- SnCa2SrBr8 (#10): r2SCAN+rVV10 distance between the nearest calcium and bromine atoms 2.89 Å, distance between the nearest tin and bromine atoms 2.96 Å, distance between the nearest strontium and bromine atoms 3.02 Å